According to r2SCAN, MnSi₂ (P4/mmm) has a maximum atomic magnetic moment μ_max of 0.78 μ_B, a μ_0M_s of 0.00 T, an absolute spin polarisation at the Fermi level of 0.00 % and a min(E_non-FM) − EFM of -13 meV per magnetic atom.
According to r2SCAN, LaBi₂Cu₃O₃Se₃ (Pmmn) has a shear modulus G of 35 GPa and a modulus of elasticity in tension of 93 GPa.